Computed values

Q: What does RPBE on rescaled rev-vdW-DF2 geometries give for substitutional Pd at the Co site 3.8 Å below the Si-terminated CoSi2(111) surface (remark: the same calculation in rev-vdW-DF2 missed its lab check on pure metals; the thin clean slab is slightly more stable with its upper planes slid)?
A: The substitution energy (Pd taken from solid Pd, Co returned to ferromagnetic solid Co) is 0.63 eV.

Q: What does RPBE on rescaled rev-vdW-DF2 geometries give for In substituting for one Ru atom at a depth of 4.4 Å in Ru(10-11) (remark: the same calculation in rev-vdW-DF2 missed its lab check on pure metals)?
A: The substitution energy (In taken from gaseous InH3 minus 3/2 H2, Ru returned to solid Ru) is -0.60 eV.